First-principles data

| Crystal | Symmetry | Case | Method | Remark | Gap between the layers (at 35% shear strain) [Å] | Gap between the layers (at 38.5% shear strain) [Å] |
|---|---|---|---|---|---|---|
| hexagonal carbon | P63/mmc | graphite-like structure, under pure shear stress on (10-10) along [-12-10] | r2SCAN+rVV10 | past the first instability in r2SCAN+rVV10 | 3.202 | 3.192 |